According to PBE0-D3(BJ)//ωB97X-D3(BJ), gaseous B(allyl)Cl2 (name: (allyl)dichloroborane) (remark: not checked against measurements) has a VIE of 9.61 eV, an adiabatic ionization potential of 9.13 eV, an adiabatic EA of 0.52 eV and an E(neutral) − E(anion) at the anion's equilibrium geometry of 2.70 eV.
According to r2SCAN with semicore states, an In atom (bonded to 5 O at 2.07 to 2.26 Å) in amorphous In-Ga-Zn-O (In:Ga:Zn = 2:1:2) (melt-quench model no. 2, without defects) (remark: such values missed their lab check, which had only other elements; a learned potential made the glass) has a QCC C_Q for In-115 of -245 MHz.